Calculated properties

La-doped polar orthorhombic ZrO2 (Pca2₁) with La on 6.25% of cation sites and charge-compensating vacancies on 1.56% of O sites, coherent with the (001) plane of the polar phase at +3% biaxial strain, in its own most stable orientation, one SQS supercell (Zr30La2O63) by r2SCAN meta-GGA (remark: not checked against measurements) → calculated energy band gap (counting any defect levels) 3.95 eV
OH-terminated α-cristobalite SiO2(101) bearing 4.9 single Si–OH groups per square nanometer, C atom (bonded to 3 H and Ga; one of 2 alike) of intact adsorbed GaMe2(OiPr), surface concentration Γ = 0.61 nm⁻² by r2SCAN ΔSCF on r2SCAN+rVV10 geometries (remark: not checked against measurements) → core-level C 1s binding-energy shift (relative to C bonded to 3 H and Ga in gaseous GaMe2(OiPr), a mean over 2 such atoms) -0.63 eV, initial-state part of the C 1s shift (relative to C bonded to 3 H and Ga in gaseous GaMe2(OiPr), a mean over 2 such atoms) 0.11 eV, final-state (screening) part of the C 1s shift (relative to C bonded to 3 H and Ga in gaseous GaMe2(OiPr), a mean over 2 such atoms) -0.74 eV
bound product complex of Pt(acac)2 reacting with SiCl4 in the gas phase to Pt(acac)Cl and SiCl3OC(CH3)(CHC(CH3)(O)), singlet; acac: acetylacetonate by ωB97X-D3(BJ) → molar entropy at 298 K and 1 bar referenced to the isolated reactants -165.5 J/(mol K), length of the additional Pt-Cl bond between the two reactants 2.29 Å, Mayer bond order of the additional Pt–Cl bond between the two reactants 0.63, Hirshfeld charge of the first reactant fragment 0.28 e
surface reaction SiF2N(CH3)2_ads → SiFN(CH3)2_ads + F_ads on CoSi2(110), Co/Si termination by rev-vdW-DF2 → breaking Si-F bond distance at the TS 2.08 Å, transition-state imaginary-mode wavenumber with immobile slab atoms, sign dropped 68 1/cm, net adsorbate charge at the transition state from Bader analysis -0.40 e, ΔZPE‡ (forward) -0.05 eV
amorphous oxide of In and Zn in the atomic ratio 1:5, Zn atom (bonded to 3 O and 1 H; to 4 O without the defect; 1.67 Å from the defect) at an O vacancy with one H 2.3 Å away (charge -1; as H on metal; the missing O was bonded to 1 In and 4 Zn; the metals nearest to the vacant site are Zn at 1.5 Å, Zn at 1.7 Å, Zn at 2.0 Å, Zn at 2.4 Å and In at 2.4 Å) by LAK on r2SCAN geometries (remark: such values missed their lab check; a learned potential made the glass; it may ionize in a larger cell; metals trap two of the electrons, and in HSE06 such forms are almost never as stable as charge +1) → ⁶⁷Zn quadrupolar coupling constant C_Q 20.2 MHz
Bi-substituted GaN (P63mc, N-site dopant fraction 2.78%, dopant concentration 1.2×10²¹ cm⁻³), periodic dopants in charge state q = 0, undoped lattice parameters from r2SCAN, w/o SOC by HSE06 on r2SCAN geometries (remark: not checked against measurements) → rms electron–impurity matrix element times supercell volume at momentum transfer 0.61 Å⁻¹, 1.21 eV from the band edge 81 eV Å³
hexagonal La2O3 (0001), bare before modification, with 3.3 O/nm² substituted by 2 Br each, reaction O(surface) + Br2(g) → 2 Br(surface) + 1/2 O2(g), surface area of 1.20 nm² per cell by RPBE//r2SCAN+rVV10 (remark: not checked against measurements; a rebuilt layer, which a real surface needn't reach) → mean energy of reaction for building up this coverage from zero -0.94 eV
V_O defect in the vicinity of the interface between a-Al2O3 and the (11-20) surface of ZnO, 2.3 Å into the ZnO from interface 1, site bonded to 4 Zn by HSE06 hybrid DFT (remark: one site in one model) → M_tot (spin) for charge state 0 0.00 μ_B, shortest Zn-Zn distance across the vacancy in charge state 0 2.75 Å
clean Rh(111) surface, recoil ejection of Rh from the surface, kick along the outward normal to the outermost Rh, 9 Rh-Rh bonds to the surface, 0.75 nm² cell at 0 K by r2SCAN+rVV10 on r2SCAN geometries (remark: the same calculation in r2SCAN missed its lab check on differences between elements' cohesive energies) → unrelaxed binding energy of Rh (cost of removal as a neutral atom, all atoms fixed) 7.29 eV
excess sulfur atom in a-W2N, in one cell, at the most stable site, with nearby atoms W 2.37, W 2.40, W 2.44, W 2.54, W 2.55, N 2.61, N 2.63, W 2.71 Å away, without zero-point energy by PBEsol on rescaled r2SCAN geometries (remark: not checked against measurements; a most stable site has a host atom moved to another place, and a lower one may have been missed; a learned potential made the glass) → solution energy E_sol at the lowest-energy site (per atom, referenced to triplet S2 gas) -1.94 eV
rutile TiO2 (P42/mnm), Al on Ti's site next to F on O's site, charge +1, spin 1/2, about C1 symmetry, nucleus: Al with 5 O at 1.85 to 1.94 Å and 1 F at 1.92 Å, part of the defect, 1.94 Å from the atom with the most spin by HSE06 hybrid DFT (remark: the isotropic part lacks core polarization) → smallest-magnitude principal value of the ²⁷Al hyperfine tensor -17.6 MHz, principal ²⁷Al hyperfine coupling of second-largest magnitude -20.9 MHz, aluminum-27 A-tensor principal value with the largest magnitude -20.9 MHz
hydroxylated monoclinic HfO2(001) slab carrying 7.6 bridging OH groups per square nanometer, band of the skeletal bend at Hf bonded to six O (mixed with the Mo-O stretch of O bonded to two Hf and Mo; skeletal bend at Mo bonded to Cl and five O; one mode per cell) at the reacting site before the step O-H* + O-MoO2Cl* → (O)2MoO2* + HCl (earlier: MoO2Cl2 binds at O-H and loses Cl as HCl), in-plane cell area of 1.1 nm² by r2SCAN+rVV10 (remark: not checked against measurements; less sure, as it couples to atoms that were held) → infrared band strength per cell for out-of-plane polarisation 26 km/mol